We ran r²SCAN on AuCuPtTi (I-4m2, No. 119) and found that its mean interband ε2 from 800 to 2500 nm is 34.

When CuLaGe<sub>3</sub> (P2/m, No. 10) is calculated with r²SCAN, the mean interband ε2 from 800 to 2500 nm is 40.

When Mn3Rh (I4/mmm) is calculated with r²SCAN, the mean interband ε2 from 800 to 2500 nm is 35.

When SnPtTm (P-62m, No. 189) is calculated with r²SCAN, the mean interband ε2 from 800 to 2500 nm is 16.

We ran r²SCAN on Y2NiN2 (I4/mmm) and found that its mean interband ε2 from 800 to 2500 nm is 23.

When AlScY<sub>2</sub> (Imm2, No. 44) is calculated with r²SCAN, the mean interband ε2 from 800 to 2500 nm is 31.

We ran r²SCAN on PdCuAu4 (C2/m) and found that its mean interband ε2 from 800 to 2500 nm is 19.

When Pd<sub>3</sub>Rh<sub>2</sub>Fe<sub>4</sub> (P-3m1, No. 164) is calculated with r²SCAN, the mean interband ε2 from 800 to 2500 nm is 27.

When Ca2AlGe2 (P4/mbm) is calculated with r²SCAN, the mean interband ε2 from 800 to 2500 nm is 20.

When Mg<sub>3</sub>Y<sub>2</sub>La (P4/mmm, No. 123) is calculated with r²SCAN, the mean interband ε2 from 800 to 2500 nm is 29.

When Cu<sub>4</sub>Ni<sub>2</sub>Zr<sub>3</sub> (P-62m, No. 189) is calculated with r²SCAN, the mean interband ε2 from 800 to 2500 nm is 51.

When AuY<sub>4</sub>C<sub>2</sub>S (P-6m2, No. 187) is calculated with r²SCAN, the mean interband ε2 from 800 to 2500 nm is 6.0.

When Pt<sub>3</sub>LaB (Imma, No. 74) is calculated with r²SCAN, the mean interband ε2 from 800 to 2500 nm is 36.

When HfTiCu3 (P4/nmm) is calculated with r²SCAN, the mean interband ε2 from 800 to 2500 nm is 31.

We ran r²SCAN on Ir<sub>12</sub>Sr<sub>2</sub>Si<sub>7</sub> (P-6, No. 174) and found that its mean interband ε2 from 800 to 2500 nm is 37.

We ran r²SCAN on Ca4CuAgN2 (Amm2) and found that its mean interband ε2 from 800 to 2500 nm is 8.0.

When YbEuSi<sub>4</sub>N<sub>7</sub> (P6<sub>3</sub>mc, No. 186) is calculated with r²SCAN, the mean interband ε2 from 800 to 2500 nm is 0.11.

We ran r²SCAN on Rh<sub>2</sub>MnHf (P4/mmm, No. 123) and found that its mean interband ε2 from 800 to 2500 nm is 19.

We ran r²SCAN on D1a Ni<sub>4</sub>W and found that its mean interband ε2 from 800 to 2500 nm is 44.

When Mo<sub>2</sub>WTa (P4/mmm, No. 123) is calculated with r²SCAN, the mean interband ε2 from 800 to 2500 nm is 27.

We ran r²SCAN on RhCoTi<sub>2</sub> (P4/mmm, No. 123) and found that its mean interband ε2 from 800 to 2500 nm is 38.

When Ca<sub>4</sub>SiSb (P4/mmm, No. 123) is calculated with r²SCAN, the mean interband ε2 from 800 to 2500 nm is 0.80.

When Rh5Zn (P4/mmm) is calculated with r²SCAN, the mean interband ε2 from 800 to 2500 nm is 83.

When AlGa<sub>4</sub>Zn<sub>3</sub>Y<sub>2</sub> (P-4m2, No. 115) is calculated with r²SCAN, the mean interband ε2 from 800 to 2500 nm is 35.

When GaTa<sub>5</sub>Si<sub>2</sub> (I4/mcm, No. 140) is calculated with r²SCAN, the mean interband ε2 from 800 to 2500 nm is 42.

When Fe<sub>4</sub>Ti<sub>3</sub>Zr (P4/mmm, No. 123) is calculated with r²SCAN, the mean interband ε2 from 800 to 2500 nm is 25.

When Mo<sub>6</sub>AgSe<sub>8</sub> Chevrel phase is calculated with r²SCAN, the mean interband ε2 from 800 to 2500 nm is 8.5.

We ran r²SCAN on Pd<sub>2</sub>La<sub>2</sub>GeP (P-6m2, No. 187) and found that its mean interband ε2 from 800 to 2500 nm is 22.

When MgSc<sub>2</sub>GeC (P4/mmm, No. 123) is calculated with r²SCAN, the mean interband ε2 from 800 to 2500 nm is 15.

When Zn<sub>2</sub>YBaGe<sub>2</sub> (P-3m1, No. 164) is calculated with r²SCAN, the mean interband ε2 from 800 to 2500 nm is 9.4.

When CuRu<sub>2</sub>Sc<sub>3</sub> (P4/mmm, No. 123) is calculated with r²SCAN, the mean interband ε2 from 800 to 2500 nm is 28.

When Cu<sub>4</sub>PdY (P-6m2, No. 187) is calculated with r²SCAN, the mean interband ε2 from 800 to 2500 nm is 39.